Calculations on monoclinic MgAgSeSO6 [Cm, #8] with rMS-RPBEl yield a mean atomic volume of 15.3 Å3/atom.
Calculations on monoclinic Hf3ZrTa2N6 [C2, #5] with r2SCAN yield a mean atomic volume of 11.3 Å3/atom.
With rVV10, we obtain for PdSnSe3 [C2/m] a formation energy per atom of -0.28 eV/atom.
Calculations on orthorhombic Zr2PdSi2 [Immm, #71] with BEEF-vdW yield a near-Fermi-level density of states (DOS, window half-width ≈ 0.2 eV) of 0.673 states/eV per atom.
Calculations on tetragonal MgZnO2 [P-4m2, #115] (under biaxial strain of -1% in the (001) plane) with vdW-DF-C09 yield an E(ε) − E(0) of 0.763 meV atom⁻¹ and a ⟨σ∥⟩ (tension positive) of -1.042 GPa.
With PET-OMAD-S (machine-learned potential), we obtain for Ni3C [R-3c] (remark: without LO-TO splitting) an ω_max(Γ) of 707 cm^-1.
With PBEsol, we obtain for tetragonal LaTi2InC [P4/mmm, #123] an elastic constant C13 of 33.91 GPa, an elastic constant C33 of 201.6 GPa, an elastic constant C44 of 30.40 GPa, a largest local spin magnetic moment μ_spin of 0.199 μ_B, a polycrystalline Poisson's ratio ν (Hill average) of 0.281 and a speed of sound (longitudinal, polycrystalline) of 5.275 km s⁻¹.
Calculations on rhombohedral LaPtSi2 [R-3m, #166] with PET-OMAD-S (machine-learned potential) yield a G_Hill of 55.12 GPa, an isotropic Young's modulus in the Voigt–Reuss–Hill (VRH) scheme of 142.2 GPa, an elastic constant C11 of 226.4 GPa, an elastic constant C12 of 97.07 GPa, an elastic constant C13 of 63.81 GPa and an elastic constant C33 of 147.2 GPa.
With HISS, we obtain for tetragonal ScZrRuCo [P4mm, #99] a mean atomic volume of 16.1 Å3/atom.
Calculations on trigonal LaZrSbO6 [P312, #149] with r2SCAN+D3(BJ)-ATM yield a mean atomic volume of 14.4 Å3/atom.
With PBEsol, we obtain for monoclinic CsHS (cesium bisulfide) [P21/m, #11] an εs of 10.7.
With r2SCAN, we obtain for hexagonal PtIr2Cu3 [P-6m2, #187] (remark: without LO-TO splitting) an ω_max(Γ) of 237 cm^-1.